DFT results

At the PBEsol level, Ge$_2$CSi$_3$N$_8$ (space group Pm) (remark: doubtful: the cell and its end members may not have kept one structure) shows an E$_{mix}$ (ref. Ge$_3$Si$_3$N$_8$ and C$_3$Si$_3$N$_8$, both Pm) of -5.187 meV atom⁻¹.